First-principles data

NbS<sub>3</sub>-I was studied in r2SCAN+D4, where its smallest energy separation to the next band among states near the valence band maximum equals 0.04 eV, its hole effective mass in the lightest direction equals 1.52 m₀, its hole effective mass in the heaviest direction equals 10.96 m₀, its separation ΔE between the top valence band and the next lower band at the hole band edge equals 0.60 eV, its in-plane electron effective mass anisotropy ratio (max/min) equals 2.1 and its electron effective mass along the lightest in-plane direction equals 0.32 m₀.
Ba2Au2Tl (space group P4/mbm) was studied in r²SCAN, where its cell volume per atom equals 32.0 Å³ per atom.
Ga<sub>2</sub>O<sub>3</sub> (space group Cc, #9) was studied in r²SCAN, where its highest piezoelectric coupling k² for thickness-longitudinal vibration equals 25.0 %, its highest longitudinal piezoelectric charge constant equals 35.7 pC/N, its e<sub>33</sub>,max equals 2.62 C/m², its maximum effective transverse piezoelectric coefficient e<sub>31</sub>,f equals 2.64 C/m², its piezoelectric voltage coefficient g<sub>33</sub> along the direction of its maximum equals 149.7 mV m/N and its maximum energy harvesting figure of merit e<sub>31</sub>,f²/ε equals 36.7 GPa.
Mn<sub>3</sub>SnH (space group Pm-3m, #221) was studied in r²SCAN, where its ΔH<sub>f</sub> equals -0.10 eV atom⁻¹.
ferroelectric CsH<sub>2</sub>PO<sub>4</sub> was studied in r²SCAN, where its magnetic moment equals 0.00 μB per atom.
Within r²SCAN, Rh<sub>2</sub>CuTl<sub>2</sub>Sn (space group Cmmm, #65) is found to have a density of 11.08 g cm⁻³, an energy relative to competing phases of 143 meV per atom, a cohesive energy per atom of 3.80 eV atom⁻¹ and a density of states at the Fermi level of 0.49 per eV per atom.
Ag<sub>2</sub>BiI<sub>5</sub> (space group I4/m, #87) was studied in r2SCAN+rVV10, where its hole effective mass in the heaviest direction equals 1.22 m₀, its separation ΔE between the top valence band and the next lower band at the hole band edge equals 0.43 eV, its minimum energy separation to the next conduction band for states near the CBM equals 1.42 eV and its smallest energy separation to the next band among states near the valence band maximum equals 0.24 eV.
ErSeI (space group Pmmn, #59) was studied in r2SCAN+rVV10, where its density equals 6.06 g cm⁻³ and its energy relative to competing phases equals -8 meV per atom.